Compound & Case & Functional & Remark & Result \\
\hline
2H-MoS2 (P63/mmc) with Ru on 4.17% of the Mo sites (7.7×10²⁰ cm⁻³) & bulk layered crystal, periodic array of neutral dopants, at the undoped r2SCAN+rVV10 lattice, site symmetry mm2, no spin-orbit coupling & TASK on r2SCAN+rVV10 geometries & not checked against measurements; another form is close in energy, and other methods may prefer it & shift of the conduction band edge on doping (aligned at the host's cores) 0.029 eV; spectral weight kept by the conduction band edge 75 %; share of the conduction band edge on Ru 1.0 % \\
ZnSe (F-43m) with As on 1.56% of the Se sites (3.4×10²⁰ cm⁻³) & periodic array of neutral dopants, at the undoped r2SCAN lattice, no spin-orbit coupling & LAK on r2SCAN geometries & not checked against measurements; its carriers are neither clearly free nor bound & shift of the conduction band edge on doping (aligned at the host's cores) 0.035 eV; spectral weight kept by the conduction band edge 99 %; share of the conduction band edge on As 0.6 %; spin splitting of the conduction band edge (minority minus majority) 0.003 eV \\